First-principles data

LAK ΔSCF on r²SCAN geometries gives a Hf atom (bonded to 6 O at 2.06 to 2.19 Å; 2.6 Å from the defect's centre; 2.9 Å into the monoclinic HfO2(010) from the electrode's outer plane) at interstitial H (2.2 Å into the monoclinic HfO2(010) from the electrode's outer plane) in a stack of (010)-oriented monoclinic HfO2 between two (001)-oriented TiN electrodes with O added at an areal density of 3.7 nm⁻² (remark: atoms' shifts narrowly missed their lab check; one small model of the interface; a final state screened by an electron from the metal, up to 1 eV under the poorly screened one; the oxide's binding energies are probably too high) a Hf 4f BE shift vs. HfF4(g) (solid from EF, gas from E_vac) of -7.96 eV. RPBE ΔSCF on r²SCAN+rVV10 geometries gives a C atom (bonded to 3 H, and to 3 Ru of the surface) of intact adsorbed CH3 on clean Ru(0001) (coverage = 0.99/nm2) an EB(C 1s) (EF = 0, calibrated to one experimental line) of 284.18 eV. harmonic transition-state theory on r²SCAN+rVV10//rev-vdW-DF2 gives the reaction Si3H8* → SiH3SiH2* + SiH3* on Si-terminated C54-TiSi2(111) precovered with 10.3 Cl per nm² (1.36 nm² surface supercell) (remark: the same calculation in rev-vdW-DF2 missed its lab check on clean surfaces' barriers; the layer has a lower arrangement that the search missed; the saddle has no imaginary mode on a rigid slab; the surface itself rearranges; counts from the reactant's rearranged layer; the top may be too high, as its layer is in a higher form than the reactant's; may include a further rebuilding of the surface) a log10 of the reactive uptake coefficient at 300 °C, excluding site blocking by the layer of -26.7. r²SCAN with a full core hole predicts that an O atom (neighbours Ga at 1.90 Å (which has 4 O), Ga at 1.96 Å (4 O), In at 2.27 Å (5 O), In at 2.32 Å (5 O); 2.5 Å from the defect) at an O vacancy (charge +2; the missing O was bonded to 1 In and 2 Ga; nearest metals In at 2.1 Å, Ga at 2.2 Å, Ga at 2.3 Å, Ga at 2.7 Å and Ga at 3.2 Å) in amorphous InGaO_x (In/Ga = 1/1) (remark: such values missed their lab check; a learned potential made the glass; includes a lasting rearrangement of the glass) has an O K-edge NEXAFS onset shift referenced to the same atom without the defect of 0.16 eV and a shift in the center of gravity of the O K-edge absorption relative to the same atom without the defect of -0.56 eV. B2GP-PLYP-D3(BJ)//ωB97X-D3(BJ) gives WH4⁻ formation by electron attachment to gas-phase WH5 with loss of a neutral hydrogen atom (remark: not checked against measurements) a minimum energy thermochemically required for the reaction at 0 K of 1.41 eV. r²SCAN with semicore states gives an O atom (bonded to 1 In and 3 Zn at 1.94 to 2.13 Å) in amorphous 1:3:6 indium-gallium-zinc oxide (sample 3, generated by quenching, no defect introduced) (remark: such values missed their lab check; a learned potential made the glass) a ¹⁷O QCC (C_Q) of -3.31 MHz. PBE0-D3(BJ)//ωB97X-D3(BJ) gives the dissociation of gaseous IrCl(CO)2 into IrCl(CO) and CO (remark: not checked against measurements; includes a large, rough spin-orbit shift) an energy required to break the bond at T = 0 K of 2.68 eV. B2GP-PLYP-D3(BJ)//ωB97X-D3(BJ) predicts that the gas-phase dissociative ionization e⁻ + AlCpCl2 → AlCl2⁺ + Cp + 2 e⁻ (remark: not checked against measurements) has a minimum energy thermochemically required for the reaction at 0 K of 11.22 eV. r²SCAN gives a Bi dopant on a Ga site in monoclinic gallium sesquioxide (charge +2, on the Ga site with 6 O at 1.94 to 2.07 Å, atom: Ga with 6 O at 1.90 to 2.16 Å, 3.2 Å from the defect) a Ga Bader charge q (ground state) of 2.00 e and a change in Ga Bader charge relative to the perfect crystal of 0.00 e. HSE06-D3(BJ)//r²SCAN+rVV10 gives an inhibitor layer of CF3C2H4SH (bound by CF3C2H4SH + OH* → C3H4SF3* + H2O) on OH-terminated amorphous SiO2 (4.1 OH nm⁻²) (1.45 nm² surface unit cell) (remark: r2SCAN+rVV10 missed its lab check on layers' densities and losses; one patch of a glass that a learned potential made; the slab has a lower form; this layer may not form) a differential adsorption reaction energy per molecule, 0 → 0.7 molecules/nm² (negative = exothermic) of 0.14 eV, a differential adsorption reaction energy per molecule, 0.7 → 1.4 molecules/nm² (negative = exothermic) of 0.35 eV, a differential adsorption reaction energy per molecule, 1.4 → 2.1 molecules/nm² (negative = exothermic) of 0.24 eV and a differential adsorption reaction energy per molecule, 2.1 → 2.8 molecules/nm² (negative = exothermic) of 0.30 eV. B2GP-PLYP-D3(BJ)//ωB97X-D3(BJ) predicts that the gas-phase ion-pair formation e⁻ + [CuH]2 → CuH⁺ + CuH⁻ + e⁻ (remark: not checked against measurements; the double hybrid and the other functionals disagree) has a minimum energy thermochemically required for the reaction at 0 K of 10.99 eV. r²SCAN on HSE06 geometries gives a C dopant on a N site neighboring a N-site vacancy in sinoite (disilicon dinitride oxide) (charge -1, spin 1/2, about C1 symmetry, nucleus: O with 2 Si at 1.62 to 1.64 Å, 1.64 Å from the atom with the most spin) (remark: in a test radical the isotropic part was over 25% off the all-electron value) an isotropic hyperfine parameter a for ¹⁷O of -34.7 MHz and an axial component of the ¹⁷O hyperfine tensor, (A∥ − A_iso)/2 of -6.58 MHz. ωB97M-V//ωB97X-D3(BJ) predicts that the gas-phase dissociative electron attachment e⁻ + HfEtCl3 → HfEtCl2⁻ + Cl (remark: not checked against measurements) has a minimum energy thermochemically required for the reaction at 0 K of 4.41 eV. detailed balance with unit sticking on optB88-vdW//rev-vdW-DF2 predicts that SiH3N(CH3)2 adsorbed on Si-terminated CoSi2(111) (remark: the same calculation in rev-vdW-DF2 missed its lab check on binding energies) has a common logarithm of the desorption rate coefficient k_des in s⁻¹ at 200 °C of 8.0, a common logarithm of the desorption rate coefficient k_des in s⁻¹ at 300 °C of 9.7 and a common logarithm of the desorption rate coefficient k_des in s⁻¹ at 400 °C of 10.9. HSE06 on r²SCAN geometries predicts that an O atom (bonded to 1 Ga and 3 Zn at 1.92 to 2.02 Å) in amorphous 1:1:2 indium-gallium-zinc oxide (sample 3, generated by quenching, no defect introduced) (remark: such values missed their lab check; a learned potential made the glass) has a ¹⁷O QCC (C_Q) of 0.99 MHz. HSE06 on r²SCAN+rVV10 geometries predicts that a free-standing (010) film of 5 cation layers cut from monoclinic (P21/c) Hf0.5Zr0.5O2 (Hf and Zr in alternate planes, bare) (remark: not checked against measurements; it may have no barrier to the lower form; only metastable; the k-mesh can miss a band edge) has an electron affinity from the bulk band edge for the surface with the higher vacuum level of 3.55 eV and an E_vac − E_CBM(bulk) at the face with the lower vacuum level of 3.38 eV. ωB97M-V/SMD//B3LYP-D4 gives the fourth transition state in the aqueous cleavage of the Si-N bond of Si(NH2)3-N(SiH3)2 (a cluster model of silicon nitride) by water (helped by NH4⁺) (3 further explicit waters, etchant at 1 mol/L, associative path; at this point: 2 H transfers) a WBI of the Si–N bond to the leaving group of 0.62, an intrinsic atomic orbital partial charge on the central silicon atom of 1.70 e and an IAO charge on the leaving N of -1.32 e. rev-vdW-DF2 gives Ti/γ-TiAl(110) (Al-terminated) (1.37 nm² surface supercell) (remark: not checked against measurements; lies above a mixture of thinner and denser layers in rev-vdW-DF2; the program warned about an electronic state) an adsorbate formation energy averaged over the layer, 7.3 nm⁻², taking Ti(s) as the zero of energy for Ti of 0.32 eV and an adsorbate formation energy averaged over the layer, 8.8 nm⁻², taking Ti(s) as the zero of energy for Ti of 0.29 eV. transition-state theory on rev-vdW-DF2//r²SCAN+rVV10 gives methoxo(methyl)bis(methylcyclopentadienyl)hafnium adsorbed on a full inhibitor layer of butanethiol (bound by BuSH → C4H9S* + ½ H2; 6.1 per nm²), less one molecule per cell, on bare Cu(111) (1.48 nm² cell, gas at 10 Pa) (remark: not checked against measurements; with estimated vibrations) a log10 of the equilibrium fractional coverage by the intact molecule at 250 °C, ignoring reactions of -10.1. DD-RSH-CAM gives an In dopant on a Sr site in ferroelectric strontium bismuth tantalum oxide a dNN(In–O) at q = +1 of 2.17 Å, an indium displacement from the lattice site in the +1 charge state of 0.24 Å, a dNN(In–O) at q = -1 of 2.67 Å and an indium displacement from the lattice site in the -1 charge state of 0.02 Å. ωB97M-V//r²SCAN+rVV10 gives the F adatom on Cl-terminated Si(111), each top Si atom bearing one Cl (adsorbate loading of 0.87 per nm²) (remark: not checked against measurements; a bond of the surface opens) a binding energy to the surface (negative if bound) of -2.73 eV and an adsorption energy E_ads, with ½ E(F2) as the adsorbate reference of -1.91 eV. HSE06 ΔSCF on r²SCAN+rVV10 geometries predicts that a surface Si atom (bonded to 3 N, and to O of the adsorbate; 1.8 Å below the adsorbate-free surface's top heavy atom) beside reacted atomic O (turned into H2NO (with NH2 from the slab, on Si)) on β-Si3N4(10-10) slab terminated by 4.5 NH2 and 4.5 NH per square nanometer of surface (coverage = 0.76/nm2) (remark: its lab check passed, but had no case like this; other products may be lower) has a Si 2p3/2 core-level binding energy (CLBE, from the surface's pre-adsorption vacuum level, aligned to one measured peak) of 105.92 eV and a binding energy offset of the silicon 2p3/2 photoemission peak from the substrate's own peak of 0.33 eV. HSE predicts that the Co interstitial in tetraboron carbide (space group Cm, #8) (remark: a lower state may be missing; this method missed its lab check on levels) has a no-phonon line energy for electron trapping by the defect in charge state +1 of 2.09 eV, a reorganisation energy λ for electron capture by a centre of charge +1 of 0.40 eV, a mean phonon energy ħω for electron capture at q = +1 of 69 meV, a lower bound on the Huang–Rhys factor S for electron capture in charge state +1 of 5.7, a classical barrier for electron capture by multiphonon emission at a center of charge +1 of 1.81 eV and a PL peak position for radiative electron capture by the +1 charge state of 1.70 eV. RPBE//rev-vdW-DF2 predicts that the reaction WH2(Cp)* → WH(Cp)* + H* on W(110) has a transition-state energy relative to the adsorbed reactant of 0.29 eV.